Calculated properties

Crystal & Case & Functional & Remark & Highest harmonic LVM wavenumber of the defect in a rigid host [cm-1] & net atomic charge of that O from Bader analysis [e] \\
\hline
O_i in a-InGaZnO$_4$ (quench rate 270 K/ps) & charge -2, as an oxide ion, with O bonded to Zn at 2.02 Å, In at 2.12 Å, Zn at 2.13 Å, In at 2.19 Å & r2SCAN meta-GGA & a learned potential made the glass & 546 & -1.29 \\